At the MACE-MPA-0 (machine-learned potential) level, intermetallic Nb5In11 (space group P4mm) shows a single-crystal elastic constant C44 of 24.31 GPa and a Hill-averaged Poisson ratio of 0.372. At the PET-OMat-S (machine-learned potential) level, NbRuNiSi3 (space group R3m) shows a single-crystal elastic constant C44 of 56.23 GPa, a Hill-averaged Poisson ratio of 0.370, a polycrystalline P-wave velocity of 6.132 km/s, a vt (polycrystal) of 2.788 km/s and a Debye temperature from elastic wave velocities of 376.7 K. At the SevenNet-0 (machine-learned potential) level, intermetallic VFe6Ir (space group P4/mmm) shows a single-crystal elastic constant C44 of 90.06 GPa, a Hill-averaged Poisson ratio of 0.414, a polycrystalline P-wave velocity of 4.896 km/s, a vt (polycrystal) of 1.879 km/s and a Debye temperature from elastic wave velocities of 276.7 K. At the PET-OMat-S (machine-learned potential) level, Mn2Fe3Rh2Ni3 (space group P4/mmm) shows a single-crystal elastic constant C44 of 127.1 GPa, a Hill-averaged Poisson ratio of 0.153, a polycrystalline P-wave velocity of 4.814 km/s, a vt (polycrystal) of 3.081 km/s and a Debye temperature from elastic wave velocities of 440.7 K. According to PET-OMat-S (machine-learned potential), V6O (space group P-31m) has a single-crystal elastic constant C44 of 34.01 GPa, a Hill-averaged Poisson ratio of 0.291, a polycrystalline P-wave velocity of 5.266 km/s, a vt (polycrystal) of 2.858 km/s and a Debye temperature from elastic wave velocities of 378.6 K. At the vdW-DF3-opt2 level, intermetallic SrAuBi (space group P63/mmc) shows a single-crystal elastic constant C44 of 20.03 GPa, a Hill-averaged Poisson ratio of 0.280, a polycrystalline P-wave velocity of 2.902 km/s, a vt (polycrystal) of 1.604 km/s and a Debye temperature from elastic wave velocities of 172.4 K. According to SevenNet-l3i5 (machine-learned potential), Ca5Pt2Sn (space group I4/mcm) (on the lattice of Sr5Pt2Sn) has a single-crystal elastic constant C44 of 6.10 GPa, a Hill-averaged Poisson ratio of 0.267, a polycrystalline P-wave velocity of 2.391 km/s, a vt (polycrystal) of 1.349 km/s and a Debye temperature from elastic wave velocities of 138.9 K. At the GGA-PBEsol level, intermetallic WPt5 (space group P4/mmm) shows a single-crystal elastic constant C44 of 95.63 GPa, a Hill-averaged Poisson ratio of 0.353, a polycrystalline P-wave velocity of 4.441 km/s, a vt (polycrystal) of 2.117 km/s and a Debye temperature from elastic wave velocities of 287.1 K. According to MACE-MPA-0 (machine-learned potential), the vanadium molybdenum carbide V3MoC4 (space group P4/mmm) has a single-crystal elastic constant C44 of 134.4 GPa, a Hill-averaged Poisson ratio of 0.271, a polycrystalline P-wave velocity of 9.302 km/s, a vt (polycrystal) of 5.214 km/s and a Debye temperature from elastic wave velocities of 818.2 K. At the MACE-MPA-0 (machine-learned potential) level, the manganese boride Mn3B (space group I-42m) shows a single-crystal elastic constant C44 of 141.4 GPa, a Hill-averaged Poisson ratio of 0.253, a polycrystalline P-wave velocity of 7.183 km/s, a vt (polycrystal) of 4.133 km/s and a Debye temperature from elastic wave velocities of 647.4 K. At the GGA-PBEsol level, intermetallic Co2Mg3 (space group P-3m1) (on the lattice of Co2In3) shows a single-crystal elastic constant C44 of 12.88 GPa and a largest atomic spin magnetic moment of 1.130 Bohr magnetons. At the r²SCAN level, Rb2SiH6 (space group Fm-3m) shows a single-crystal elastic constant C44 of 11.29 GPa, a Hill-averaged Poisson ratio of 0.266, a polycrystalline P-wave velocity of 3.625 km/s, a vt (polycrystal) of 2.047 km/s and a Debye temperature from elastic wave velocities of 276.2 K. At the Stillinger-Weber (force field) level, Cd6S2SeTe3 (space group P3m1) shows a single-crystal elastic constant C44 of 24.47 GPa, a Hill-averaged Poisson ratio of 0.275, a polycrystalline P-wave velocity of 3.838 km/s, a vt (polycrystal) of 2.137 km/s and a Debye temperature from elastic wave velocities of 228.8 K. At the PET-OMat-S (machine-learned potential) level, ordered Hg0.4Cd0.6S0.8Te0.2 (space group R3m) shows a single-crystal elastic constant C44 of 13.43 GPa, a Hill-averaged Poisson ratio of 0.352, a polycrystalline P-wave velocity of 3.375 km/s, a vt (polycrystal) of 1.612 km/s and a Debye temperature from elastic wave velocities of 177.2 K. At the PET-OMat-S+D3(BJ) (machine-learned potential) level, HfSn4S4Se6 (space group P3m1) shows a single-crystal elastic constant C44 of 8.42 GPa and a Hill-averaged Poisson ratio of 0.248. At the PET-OMat-S (machine-learned potential) level, intermetallic IrAgNi2Al4 (space group I4mm) shows a single-crystal elastic constant C44 of 89.05 GPa, a Hill-averaged Poisson ratio of 0.362, a polycrystalline P-wave velocity of 5.130 km/s, a vt (polycrystal) of 2.389 km/s and a Debye temperature from elastic wave velocities of 335.2 K. According to LDA, Cs2NaBi (space group P63/mmc) has a single-crystal elastic constant C44 of 8.92 GPa, a Hill-averaged Poisson ratio of 0.268, a polycrystalline P-wave velocity of 2.392 km/s, a vt (polycrystal) of 1.347 km/s and a Debye temperature from elastic wave velocities of 128.1 K. At the r²SCAN level, B2 ScRu (space group Pm-3m) shows a single-crystal elastic constant C44 of 45.02 GPa, a Hill-averaged Poisson ratio of 0.334, a polycrystalline P-wave velocity of 5.540 km/s, a vt (polycrystal) of 2.764 km/s and a Debye temperature from elastic wave velocities of 363.6 K. According to MACE-MPA-0 (machine-learned potential), ZnAl4As4Te (space group R3m) has a single-crystal elastic constant C44 of 25.54 GPa, a Hill-averaged Poisson ratio of 0.318, a polycrystalline P-wave velocity of 5.241 km/s, a vt (polycrystal) of 2.706 km/s and a Debye temperature from elastic wave velocities of 310.7 K. At the SevenNet-0 (machine-learned potential) level, CsScCdF6 (space group P312) shows a single-crystal elastic constant C44 of 10.05 GPa, a Hill-averaged Poisson ratio of 0.329, a polycrystalline P-wave velocity of 3.324 km/s, a vt (polycrystal) of 1.679 km/s and a Debye temperature from elastic wave velocities of 202.5 K. At the GGA-PBEsol level, intermetallic VNbFe4 (space group F-43m) (on the lattice of VReFe4) (remark: doubtful) shows a single-crystal elastic constant C44 of 144.0 GPa, a largest atomic spin magnetic moment of 0.724 Bohr magnetons, a Hill-averaged Poisson ratio of 0.305, a polycrystalline P-wave velocity of 7.273 km/s, a vt (polycrystal) of 3.851 km/s and a Debye temperature from elastic wave velocities of 570.9 K. At the MACE-MPA-0 (machine-learned potential) level, intermetallic YNb2Ru3 (space group P4/mmm) shows a single-crystal elastic constant C44 of 42.42 GPa, a Hill-averaged Poisson ratio of 0.349, a polycrystalline P-wave velocity of 4.973 km/s, a vt (polycrystal) of 2.393 km/s and a Debye temperature from elastic wave velocities of 308.2 K. At the SevenNet-l3i5 (machine-learned potential) level, Pd6IrPt (space group P4/mmm) shows a single-crystal elastic constant C44 of 96.85 GPa, a Hill-averaged Poisson ratio of 0.359, a polycrystalline P-wave velocity of 4.612 km/s, a vt (polycrystal) of 2.163 km/s and a Debye temperature from elastic wave velocities of 292.0 K. At the PET-MAD-S 1.6+D3(BJ) (machine-learned potential) level, the radium tin hydride RaSnH6 (space group R-3) shows a single-crystal elastic constant C44 of 6.26 GPa, a Hill-averaged Poisson ratio of 0.265, a polycrystalline P-wave velocity of 3.038 km/s, a vt (polycrystal) of 1.718 km/s and a Debye temperature from elastic wave velocities of 236.4 K.